First-principles data

formula	case	method	remark	E_des(product) [eV]
Si(100)-(2×1):Cl with one Cl on each dimer atom	etch step (*Ge)SiCl3 + Cl(g) → *Ge• + SiCl4(g) (Cl• breaking the last Si-Ge back bond, from the Si side; once the site has reacted with 2 Cl2; Ge in place of two of the site's Si neighbours), surface unit cell of 1.18 nm²	r2SCAN+rVV10	not checked against measurements; includes the strain of a crowded layer	0.33